Calculated properties

fourth transition state in the aqueous oxidation of the Ga-N bond of GaCl2(H2O)-NH2 (a cluster model of GaN) by Br2, 3 further explicit waters, etchant at 1 mol/L, multistep oxidation; at this point: Ga-N breaks by ωB97M-V/SMD//B3LYP-D4 (remark: the vibrations don't confirm a saddle) → Wiberg bond order between the central Ga and the leaving N 0.07, intrinsic atomic orbital (IAO) charge on the Ga center 0.84 e, leaving N atom charge (IAO) -0.68 e